PBEsol gives Mg3CdTe2S2 (Cmm2, No. 35) a static dielectric constant ε_0 of 8. PBEsol predicts that CdIn4Sb4S (R3m, No. 160) (remark: without LO-TO splitting) has a top zone-centre optical mode of 287 cm^-1. PBEsol predicts that CsRbLu2O4 (P-6m2) has a calculated lowest direct band-gap energy E_dir of 3.069 eV. r2SCAN gives Ta3Rh5 (Cmmm, No. 65) (-0.8% biaxial strain in the (001) plane) a near-Fermi-level density of states (DOS, window half-width ≈ 0.2 eV) of 0.719 states/eV per atom, an E(ε) − E(0) of 1.648 meV per atom and a mean in-plane stress σ_∥ (positive = tensile) of -2.230 GPa.